Crystal & Space group & Case & Theory & Remark & Result \\
\hline
Zn2Te3O8 & C2/c & interstitial O, in the growth that favours it most & r2SCAN with HSE06 band edges & further charges may be stable & ΔE$_f$(q = 0) with the Fermi energy at the VBM 1.16 eV; ΔE$_f$(q = -2) with the Fermi energy at the VBM 6.38 eV \\
Cu3VSe4 & P-43m & Si on V's site, in the growth that favours it most & r2SCAN with HSE06 band edges & further charges may be stable & ΔE$_f$(q = +1) with the Fermi energy at the VBM 1.72 eV; ΔE$_f$(q = 0) with the Fermi energy at the VBM 1.46 eV; ΔE$_f$(q = -1) with the Fermi energy at the VBM 1.78 eV \\
Mg2(SeO3)F2 & Pnma & Al on Mg's site, in the growth that favours it most & r2SCAN with HSE06 band edges & - & ΔE$_f$(q = +1) with the Fermi energy at the VBM -1.99 eV; ΔE$_f$(q = 0) with the Fermi energy at the VBM 2.62 eV; ΔE$_f$(q = -1) with the Fermi energy at the VBM 7.48 eV; ΔE$_f$(q = -2) with the Fermi energy at the VBM 13.66 eV; ΔE$_f$(q = -3) with the Fermi energy at the VBM 19.18 eV \\
MgCd$_3$Se$_4$ & P$\bar{4}$3m & lithium on the cadmium site, optimal growth conditions for forming the defect & r2SCAN+rVV10 with HSE06 band edges & further charges may be stable & ΔE$_f$(q = +1) with the Fermi energy at the VBM 1.21 eV; ΔE$_f$(q = 0) with the Fermi energy at the VBM 1.10 eV; ΔE$_f$(q = -1) with the Fermi energy at the VBM 1.45 eV \\
cubic CdS & F$\bar{4}$3m & titanium interstitial defect, optimal growth conditions for forming the defect & r2SCAN with HSE06 band edges & further charges may be stable & ΔE$_f$(q = +4) with the Fermi energy at the VBM -2.27 eV; ΔE$_f$(q = +3) with the Fermi energy at the VBM -1.71 eV \\
BaYAgTe3 & Cmcm & La on Ba's site, in the growth that favours it most & r2SCAN+rVV10 with HSE06 band edges & - & ΔE$_f$(q = +1) with the Fermi energy at the VBM -0.27 eV; ΔE$_f$(q = 0) with the Fermi energy at the VBM 1.06 eV \\
Sr$_2$Bi$_2$O$_2$S$_3$ & C2/m & nitrogen on the oxygen site, optimal growth conditions for forming the defect & r2SCAN with HSE06 band edges & - & ΔE$_f$(q = +3) with the Fermi energy at the VBM 3.05 eV; ΔE$_f$(q = +2) with the Fermi energy at the VBM 3.48 eV; ΔE$_f$(q = +1) with the Fermi energy at the VBM 4.06 eV; ΔE$_f$(q = 0) with the Fermi energy at the VBM 3.69 eV; ΔE$_f$(q = -1) with the Fermi energy at the VBM 4.26 eV \\
Sn(SeO3)2 & P21/c & F on O's site, site 4e at 0.28 0.16 0.2, in the growth that favours it most & r2SCAN with HSE06 band edges & - & ΔE$_f$(q = +1) with the Fermi energy at the VBM -1.58 eV; ΔE$_f$(q = 0) with the Fermi energy at the VBM 0.89 eV; ΔE$_f$(q = -1) with the Fermi energy at the VBM 4.56 eV \\
RuSi$_4$P$_4$ & P1 & oxygen on the phosphorus site, Wyckoff 1a (0.77, 0.64, 0.56), at the chemical potential limit that most favors the defect & r2SCAN with HSE06 band edges & further charges may be stable & ΔE$_f$(q = +1) with the Fermi energy at the VBM 1.53 eV; ΔE$_f$(q = 0) with the Fermi energy at the VBM 3.07 eV; ΔE$_f$(q = -1) with the Fermi energy at the VBM 4.55 eV; ΔE$_f$(q = -2) with the Fermi energy at the VBM 6.82 eV; ΔE$_f$(q = -3) with the Fermi energy at the VBM 9.32 eV \\
CaY$_2$O$_4$ & Cmcm & magnesium on the yttrium site, optimal growth conditions for forming the defect & r2SCAN with HSE06 band edges & - & ΔE$_f$(q = +2) with the Fermi energy at the VBM 0.74 eV; ΔE$_f$(q = 0) with the Fermi energy at the VBM 1.55 eV; ΔE$_f$(q = -1) with the Fermi energy at the VBM 2.70 eV \\
AuAlTe2 & Ibam & Al vacancy, in the growth that favours it most & r2SCAN+rVV10 with HSE06 band edges & - & ΔE$_f$(q = +1) with the Fermi energy at the VBM 1.84 eV; ΔE$_f$(q = 0) with the Fermi energy at the VBM 2.04 eV; ΔE$_f$(q = -1) with the Fermi energy at the VBM 2.52 eV; ΔE$_f$(q = -2) with the Fermi energy at the VBM 3.69 eV; ΔE$_f$(q = -3) with the Fermi energy at the VBM 5.04 eV \\
Ca4GeP4 & P42/nmc & Ca on Ge's site, in the growth that favours it most & r2SCAN with HSE06 band edges & further charges may be stable & ΔE$_f$(q = +2) with the Fermi energy at the VBM 2.66 eV; ΔE$_f$(q = +1) with the Fermi energy at the VBM 3.04 eV; ΔE$_f$(q = 0) with the Fermi energy at the VBM 3.27 eV; ΔE$_f$(q = -1) with the Fermi energy at the VBM 3.92 eV; ΔE$_f$(q = -2) with the Fermi energy at the VBM 4.11 eV \\
cubic double perovskite Ba$_2$ScTaO$_6$ & - & hydrogen interstitial defect, optimal growth conditions for forming the defect & r2SCAN with HSE06 band edges & - & ΔE$_f$(q = +1) with the Fermi energy at the VBM -1.32 eV; ΔE$_f$(q = -1) with the Fermi energy at the VBM 6.91 eV \\
CdAlSbS & R3m & indium on the cadmium site, optimal growth conditions for forming the defect & r2SCAN+rVV10 with HSE06 band edges & further charges may be stable & ΔE$_f$(q = +1) with the Fermi energy at the VBM 0.23 eV; ΔE$_f$(q = -1) with the Fermi energy at the VBM 2.22 eV \\
K$_3$Ge(OH)S$_3$·H$_2$O & P$\bar{1}$ & fluorine on the oxygen site, Wyckoff position 2i (0.4, 0.0, 0.29), chemical potentials set by the decomposition products & r2SCAN with HSE06 band edges & - & ΔE$_f$(q = +1) with the Fermi energy at the VBM -0.77 eV; ΔE$_f$(q = 0) with the Fermi energy at the VBM 2.45 eV; ΔE$_f$(q = -1) with the Fermi energy at the VBM 4.20 eV \\
Li$_4$SeO$_5$ & C2/c & magnesium on the lithium site, 8f site at (0.2, 0.34, 0.15), most favorable growth conditions for the defect & r2SCAN with HSE06 band edges & - & ΔE$_f$(q = +1) with the Fermi energy at the VBM -1.35 eV; ΔE$_f$(q = 0) with the Fermi energy at the VBM 2.09 eV; ΔE$_f$(q = -1) with the Fermi energy at the VBM 5.60 eV \\
brannerite-type ZnV$_2$O$_6$ & C2/m & holmium on the zinc site, optimal growth conditions for forming the defect & r2SCAN with HSE06 band edges & further charges may be stable & ΔE$_f$(q = +1) with the Fermi energy at the VBM -1.73 eV; ΔE$_f$(q = 0) with the Fermi energy at the VBM 1.05 eV \\
Al2SbAs & P-4m2 & C on Sb's site, in the growth that favours it most & r2SCAN+rVV10 with HSE06 band edges & - & ΔE$_f$(q = 0) with the Fermi energy at the VBM 1.74 eV; ΔE$_f$(q = -1) with the Fermi energy at the VBM 1.79 eV \\
Li8Nb2O9 & P-1 & Co on Li's site, site 2i at 0.29 0.63 0.05, in the growth that favours it most & r2SCAN with HSE06 band edges & further charges may be stable & ΔE$_f$(q = +4) with the Fermi energy at the VBM -6.42 eV; ΔE$_f$(q = +3) with the Fermi energy at the VBM -5.94 eV; ΔE$_f$(q = +2) with the Fermi energy at the VBM -4.69 eV; ΔE$_f$(q = +1) with the Fermi energy at the VBM -2.23 eV; ΔE$_f$(q = 0) with the Fermi energy at the VBM 1.32 eV \\
Cu$_2$HfTe$_3$ & C2/m & magnesium on the copper site, 4i site at (0.05, 0, 0.15), under the growth conditions most favorable for the defect & r2SCAN with HSE06 band edges & - & ΔE$_f$(q = +1) with the Fermi energy at the VBM 0.83 eV; ΔE$_f$(q = 0) with the Fermi energy at the VBM 1.32 eV \\
zinc-blende AlP & F$\bar{4}$3m & phosphorus vacancy defect, optimal growth conditions for forming the defect & r2SCAN with HSE06 band edges & - & ΔE$_f$(q = +3) with the Fermi energy at the VBM 0.56 eV; ΔE$_f$(q = +2) with the Fermi energy at the VBM 1.01 eV; ΔE$_f$(q = +1) with the Fermi energy at the VBM 1.46 eV; ΔE$_f$(q = 0) with the Fermi energy at the VBM 3.26 eV; ΔE$_f$(q = -1) with the Fermi energy at the VBM 5.19 eV; ΔE$_f$(q = -2) with the Fermi energy at the VBM 8.02 eV \\
3R-MoSe$_2$ & R3m & interstitial molybdenum, optimal growth conditions for forming the defect & r2SCAN+rVV10 with HSE06 band edges & - & ΔE$_f$(q = -2) with the Fermi energy at the VBM 6.93 eV; ΔE$_f$(q = -3) with the Fermi energy at the VBM 8.86 eV \\
CaTiTeO$_6$ & P312 & nitrogen on the oxygen site, optimal growth conditions for forming the defect & r2SCAN with HSE06 band edges & - & ΔE$_f$(q = +1) with the Fermi energy at the VBM 3.20 eV; ΔE$_f$(q = 0) with the Fermi energy at the VBM 4.56 eV; ΔE$_f$(q = -1) with the Fermi energy at the VBM 7.11 eV \\
SrCa$_8$As$_6$ & R$\bar{3}$ & lanthanum on the strontium site, optimal growth conditions for forming the defect & r2SCAN+rVV10 with HSE06 band edges & further charges may be stable & ΔE$_f$(q = +1) with the Fermi energy at the VBM -0.77 eV; ΔE$_f$(q = -1) with the Fermi energy at the VBM 3.09 eV; ΔE$_f$(q = -2) with the Fermi energy at the VBM 5.23 eV \\